Computed values

Crystal; Space group; Functional; Remark; Bulk modulus [GPa]
K₂NaLiCu₄Se₄; C2/m; PBEsol; -; 43
Al2Ga2P2AsSb; Pmm2; PBEsol; -; 72
CaIn2SnO6; R3; PBEsol; -; 149
Cd₂Hg₂SSe₂Te; C2; PET-OMat-S (machine-learned potential); -; 42
Mg₂HgCd₃S₃Te₃; P31m; vdW-DF-C09; -; 51
RbNa2H3; Immm; PBEsol; -; 18
Cd₂Zn₅Te₇; R3m; PBEsol; -; 47
WMnFeAl; F-43m; SevenNet-0 (machine-learned potential); -; 246
Sr₃NF₃; Pm-3m; PBEsol; -; 65
WPt; Pmma; HSE06; -; 332
Ta10CoRh; I4/mmm; PET-OMat-S (machine-learned potential); -; 197
Sn2SiN4; P21/m; PET-MAD-S 1.6 (machine-learned potential); -; 158
YAlCO; P63mc; PBEsol; -; 162
Pb₆S₅Se; P-3m1; MACE-MPA-0 (machine-learned potential); -; 49
SrPt3P; I4mm; MACE-MPA-0 (machine-learned potential); -; 120
Ru₂AgCu₃; Amm2; PBEsol; -; 198
LaInS2; R-3m; PBEsol; -; 44
LiAgGa₂Te₄; I-4; PBEsol; -; 38
Li3Sc3Ag3AlGa2; Imm2; MACE-MPA-0 (machine-learned potential); -; 71
LiCu₃; Pmm2; PBEsol; -; 111
NbCu₂; Immm; PET-OMat-S (machine-learned potential); doubtful: it relaxed to a cell whose proportions differ from the given one's by over 8%; 160
Ga₂BAs₂Sb; Imm2; PET-OMat-S+D3(BJ) (machine-learned potential); -; 76
Cd₅MgS₄Se₂; Pmm2; SevenNet-0 (machine-learned potential); -; 46
Hg₄Se₂STe; Pm; PET-OMat-S (machine-learned potential); -; 40
TiW₂Sb; P4₂/mmc; PBEsol; -; 223
BaSrAsBr; R3m; PET-OMAD-S (machine-learned potential); -; 25
Ta₃VW₂C₃; P3m1; PBEsol; -; 281
La3YS4; Cmmm; PET-OMAD-S (machine-learned potential); -; 78
HfZrSe₂Te₂; P3m1; optB88-vdW; -; 31
LaIrAl₃; I4mm; HSE06; -; 94
SnSi3Ge6; Cm; PET-OMAD-S (machine-learned potential); -; 67
SrCo₃Ga₂; P6/mmm; PBEsol; -; 117